| Compound | Symmetry | Case | Method | Remark | Result |
|---|---|---|---|---|---|
| beta-Si3N4 | P63/m | Mg on Si's site next to Ti on Si's site, in its lowest form at each charge | r²SCAN | not checked against measurements | (−2/−1) defect level above the top of the valence band 0.83 eV; pressure coefficient of ε(-1/-2) − EV 1 meV/GPa; pressure coefficient of the (-1/-2) transition level relative to the conduction band, as depth below the CBM 13 meV/GPa |
| gas-phase dissociative electron attachment e⁻ + SeH(NHtBu) → SeH + NHtBu⁻ | - | - | PBE0-D3(BJ)//ωB97X-D3(BJ) | not checked against measurements | thermodynamic energy threshold E_thr at 0 K 1.59 eV |
| the aqueous oxidation of the Si-Si bond of SiF3-SiH2OH (a cluster model of silicon) by HO2⁻ | - | 3 further explicit waters, etchant at 1 mol/L, multistep oxidation | DLPNO-CCSD(T)/CBS//B3LYP-D4 plus ωB97M-V/SMD solvation | this method missed its lab check | free energy of the pre-reaction complex with respect to the isolated reactants at 25 °C -20.0 kJ mol⁻¹; G_rel of the 1st TS (Si–O formation with 3-fold H transfer, 25 °C, separated reactants as reference) 5.2 kJ mol⁻¹; G_rel of the intermediate (adduct, 25 °C, separated reactants as reference) -55.9 kJ mol⁻¹; ΔG(TS2) vs. separated reactants (Si–O forming, Si–Si and O–O breaking, 3 H transfers, 25 °C) -35.1 kJ mol⁻¹; G(product complex) − G(separated reactants) at 25 °C -654.9 kJ mol⁻¹ |
| H in place of one Co atom 3.0 Å below the Co/Si-terminated CoSi(100) surface | - | H sits at the side of the vacancy, whose formation is included | r²SCAN+rVV10 on rescaled rev-vdW-DF2 geometries | the same calculation in rev-vdW-DF2 missed its lab check on pure metals; the slab may have a lower magnetic state; the clean slab may be magnetic | replacement energy of Co by H, with ½ H2(g) as the H source and ferromagnetic solid Co as the Co reservoir 1.58 eV |
| amorphous MgAl2O4 | - | one triplet O2 molecule, at one cell's lowest site, centred 2.47 Å from the nearest atom of the undisturbed glass, closest contact O to Al 2.32 Å | r²SCAN+rVV10 | not checked against measurements; a learned potential made the glass; the search can miss sites where the gas takes an electron or reacts; the gas is partly an ion, which semilocal DFT favours | solution energy (relative to the free gas, negative if bound) 1.16 eV; vibrational zero-point contribution to the solution energy E_sol 0.05 eV |
| Mn impurity in a Σ3 [1-10](112) symmetric tilt boundary of FCC Cu | - | occupying Cu lattice sites, 3.19 solutes per nm² | PBEsol + Landauer transport | the same calculation in r2SCAN missed its lab check on pure metals' clean boundaries; what a magnetic solute adds depends strongly on the functional; may not be converged | spin-up specific resistance 0.229 fΩ m²; spin-down RA product 0.686 fΩ m² |
| m-ZrO2 (111) slab in vacuum (P21/c, 6 cation layers) | - | bare, doped with 2 N for O and 1 O vacancy per 49 Å² cell, dopants in the outermost cation layer | PBEsol on r²SCAN+rVV10 geometries | the same calculation in r2SCAN+rVV10 missed its lab check | dopant segregation energy ΔE_seg from the middle of the film (negative when favoured) -0.506 eV per N |
| amorphous Ga-Zn mixed oxide with a molar Ga-to-Zn ratio of 5:1 | - | Ga atom (bonded to 4 O; 3.89 Å from the defect) at an O vacancy holding one H (charge -1; as H on metal; the missing O was bonded to 2 Ga and 1 Zn; nearest metals Ga at 1.6 Å, Ga at 1.6 Å, Zn at 2.3 Å, Ga at 2.9 Å and Ga at 3.1 Å) | LAK on r²SCAN geometries | such values missed their lab check; a learned potential made the glass; metals trap two of the electrons | ⁷¹Ga quadrupole coupling constant (C_Q) -9.9 MHz |
| dissociation of adsorbed cyclo[CCHCHCHCHCH] into cyclo[CCCHCHCHCH]* and H* on Rh(100) | - | - | RPBE//rev-vdW-DF2 | - | intrinsic activation energy of the surface step, from the adsorbed reactant 0.39 eV |
| β-PbF2 (111) surface | - | ligand transfer F* + SiHCl(CH3)2 → Cl* + SiHF(CH3)2, which hands Cl to a top Pb atom (originally bonded to 7 F), surface unit cell of 1.35 nm² | r²SCAN+rVV10 | not checked against measurements; may include a rearrangement of the surface; other bonds change too | ΔE_rxn (separated reactants → separated products) -0.87 eV; E_des of the gaseous product 0.34 eV |
| single Cr atom adsorbed at the B step edge (triangular microfacet) of Ir(111) | - | - | r²SCAN+rVV10 | this method missed its lab check on metal adatoms; the program warned about an electronic state | E_ads(step foot) relative to the gas-phase atom (negative = exothermic) -4.274 eV |
| tantalum (Ta) | P4_2/mnm | silver interstitial migration | RPBE on r²SCAN geometries | the same calculation in r2SCAN missed its lab check; a lower path may be missing | energy of the highest transition state relative to the substitutional impurity 4.58 eV |
| titanium monosilicide (TiSi) | Pnma | self-supporting film (orientation (100), thickness 1.95 nm), atomic layers: 24, termination: Ti on Si (both surfaces), as-cut outer layer spacing: 0.86 Å | RPBE on rescaled r²SCAN geometries | - | density of states at the Fermi level 0.390 states/(eV atom) |
| reaction Si2H6* → 2 SiH3* on Ni/Si-terminated NiSi(010) (axes b < a < c) | - | - | harmonic transition-state theory on r²SCAN+rVV10//rev-vdW-DF2 | the same calculation in rev-vdW-DF2 missed its lab check on barriers; a pose with a barely broken bond is lower | log10 of the reverse rate constant in s⁻¹ at 300 °C, per site at unit coverages 5.1 |
| 4H-SiC(0001), with one OH on each top Si atom | - | reaction O-H* + AlMe3 → O-AlMe2* + CH4 (first ligand exchange), 0.98 nm² cell | HSE06-D3(BJ)//r²SCAN+rVV10 | on the hexagonally stacked one of this polytype's two terraces | E_LUMO − E_vac of the slab after reaction, with any gaseous byproduct removed -3.48 eV |
| the gas-phase protolysis TiCl2F2 + HF → TiClF3 + HCl | - | - | PBE0-D3(BJ)//ωB97X-D3(BJ) | the same calculation in ωB97M-V missed its lab check on activation energies | ΔH‡ (298 K, singlet path, vs. separated reactants) 20.2 kJ mol⁻¹ |
| outward hopping of atomic H at the Ru(10-11) facet | - | 1.5 H/nm², subsurface (≤ 2.15 Å deep) → surface, most stable site of each, w/o tunneling | r²SCAN+rVV10 + harmonic transition-state theory on rescaled rev-vdW-DF2 geometries and vibrations | the same calculation in rev-vdW-DF2 missed its lab check | log₁₀(k/s⁻¹) at 200 °C 7.0; log₁₀(k/s⁻¹) at 300 °C 8.1; log₁₀(k/s⁻¹) at 400 °C 8.8 |
| α-quartz silica | - | defect pair of a carbon dopant on an oxygen site and a potassium interstitial (C_{O}–K_{i}), charge 0, spin 1/2, about C1 symmetry, nucleus: O with 2 Si at 1.61 Å, 2.74 Å from the atom with the most spin | HSE | - | p-projected spin magnetization within the atom's PAW sphere 0.006 electrons |
| fluorinated (-111) facet of m-HfO2 (θ_F = 18.3 nm⁻²) | - | surface Hf atom (bonded to 3 O, 4 F and H; 2.2 Å below the adsorbate-free surface's top heavy atom) beside intact adsorbed SiHMe3, θ = 0.76 nm⁻² | PBEsol ΔSCF on r²SCAN+rVV10 geometries | its lab check passed, but had no case like this; the surface is metastable, as it has a lower form; its calibration, in a metal, may not carry over; a bond of the surface opens; less sure for a transition metal in a compound | Hf 4f7/2 binding energy (referenced to the vacuum level of the adsorbate-free surface, calibrated to one measured line) 24.07 eV |
| β-ZrF4 (-111) surface | - | ligand transfer F* + SiBr4 → Br* + SiFBr3, which hands Br to a top Zr atom (originally bonded to 6 F), surface unit cell of 1.80 nm² | rev-vdW-DF2//r²SCAN+rVV10 | r2SCAN+rVV10 missed its lab check on barriers | ΔE‡ relative to the adsorbed state 0.93 eV; energy of the TS referenced to the separated reactants 0.54 eV; reverse reaction barrier with the products still adsorbed 1.13 eV; overall barrier height with desorption, max(Ej − Ei) for state j after state i 0.93 eV |
| bare (101) surface of anatase TiO2 | - | Zr atom (bonded to 4 Cl, and to 3 O of the surface) of intact adsorbed ZrCl4, θ = 0.86 nm⁻² | PBEsol ΔSCF on r²SCAN+rVV10 geometries | not checked against measurements; less sure for a transition metal in a compound | Zr 3d5/2 XPS peak shift in binding energy, referenced to Zr with 4 bonded Cl neighbours in ZrCl4 vapour -1.74 eV |
| hydroxylated h-La2O3(0001) with 10.0 OH nm⁻² | - | adsorbed product of the step O-H* + AlEt3 → O-AlEt2* + C2H6, θ = 0.83 nm⁻² | r²SCAN on r²SCAN+rVV10 geometries | one of several forms of this termination; the surface is metastable, as it has a lower form; the product may have lower forms | adsorbate-induced VL shift vs. the surface before adsorption 0.52 eV |
| Al2O3 (amorphous, 7.2 surface F per nm²) | - | C atom (bonded to H and 2 C, and to Al of the surface) of intact adsorbed MgCp2, θ = 0.90 nm⁻² | r²SCAN ΔSCF on r²SCAN+rVV10 geometries | its lab check passed, but had no case like this; one small patch, and a learned potential made the glass; the surface is metastable, as it has a lower form; partly dissociated, with a bond stretched by over 18%; a bond of the surface opens | C 1s binding energy (referenced to the vacuum level of the adsorbate-free surface, calibrated to one measured line) 290.86 eV |
| scandium trialuminide (Al3Sc) | Pm-3m | Ti randomly substituted for Sc, concentration 23% on the scandium sublattice, 5.8 per 100 sites overall | LDA on PBEsol geometries | - | density of states at the Fermi level 0.34 states/(eV atom) |
| interstitial H near the interface of ZrO2/SiO2 on Si(001) | - | at 2.4 Å from interface 2 into a-ZrO2 (first SiO2/a-ZrO2 interface), q = +1: bonded to 1 O, q = -1: bonded to 2 Zr | TASK | one site in one model; one charge is only metastable; the H stays a proton, with its electrons on the stack's own atoms; the same calculation in HSE06 missed its lab check | defect level (0/-1) above EV of silicon -0.34 eV |
| SiGe (F-43m) with Mn on 6.25% of the Si sites (1.5×10²¹ cm⁻³) | - | ordered alloy, periodic array of neutral dopants, at the undoped r2SCAN lattice, no spin-orbit coupling | LAK on r²SCAN geometries | not checked against measurements; its carriers are neither clearly free nor bound; the valence band edge is ill-defined | theoretical majority-spin in-gap impurity band centroid above the valence band edge 0.40 eV; theoretical bottom of the majority-spin impurity band in the band gap, measured from the valence band maximum 0.12 eV; theoretical E_top − E_VBM of the majority-spin in-gap impurity band 0.89 eV; majority-spin in-gap impurity band (IB) filling factor 9 %; proportion of the impurity-induced majority-spin gap states residing on manganese 23 %; percentage of the dopant-induced majority-spin band in the gap residing on the atoms next to manganese 35 % |
| amorphous AlN | - | reaction Al-N + H2S → Al-SH + H-N of one molecule with one Al-N bond, at one 1.87 Å bond picked as typical, with the attacked Al bonded to 4 N, and the leaving N to 3 Al at angles of 110° and 114° to the bond, in the product | r²SCAN+rVV10 | a learned potential made the glass; other bonds change too; the molecule falls apart with no barrier; the attacked bond doesn't fully break | separation between the Al under attack and the departing N 2.07 Å; Al···S separation of the attacked centre and the guest molecule's S 2.33 Å; separation between the incoming molecule's S and the transferred H 3.68 Å; N···H distance (leaving atom to transferred atom) 1.03 Å |
| w-ZnO with 2.08% Zr and 2.08% compensating vacancies on the cation sublattice | - | fully relaxed, single Zn46ZrO48 SQS, single domain | HSE | not checked against measurements | piezoelectric stress coefficient e33 1.15 C m⁻²; piezoelectric stress coefficient e31 -0.57 C m⁻²; piezoelectric stress coefficient e15 -0.40 C m⁻²; e31,f piezoelectric coefficient of a substrate-clamped film -1.14 C m⁻² |
| amorphous oxide with a metal composition of In:Ga:Zn = 10:1:1 | - | In atom (bonded to 6 O; 2.81 Å from the defect) at interstitial H (charge +1; as a hydroxyl; nearest metals In at 2.8 Å, In at 2.9 Å, In at 2.9 Å, In at 3.0 Å and In at 3.0 Å) | HSE06 on r²SCAN geometries | such values missed their lab check, which had only other elements; a learned potential made the glass; includes a lasting rearrangement of the glass | indium-115 quadrupolar coupling C_Q -327 MHz |
| hafnium silicate (HfSiO4) | I4_1/amd | argon interstitial (Ar_{i}) | HSE | the carriers may be the host's own; a lower state may be missing; the guest may have taken a host atom's site; this method missed its lab check | highest thermodynamically stable charge state 2 e |
| As vacancy near the Al2O3/GaAs(001) interface with As termination | - | 3.6 Å into the GaAs from interface 1, the upper As-terminated (001) face of GaAs against Al2O3, at a site bonded to 4 Ga | HISS | one site in one model; includes a wider rearrangement of the stack; the defect moves or rebonds away from this site; the same calculation in HSE06 missed its lab check | Et − Ev (+3/+1), GaAs 0.09 eV |
| the second transition state in the aqueous cleavage of the Al-O bond of Al(OH)F(H2O)-OAl(OH)2(H2O) (a cluster model of Al2O3) by H3PO4 | - | 3 further explicit waters, etchant at 1 mol/L, a path on which the metal first binds the new group; at this point: Al-O breaks | B3LYP-D4/C-PCM | - | aluminum–oxygen separation along the bond to the leaving group 3.005 Å; abs(ν_imag) 48 1/cm |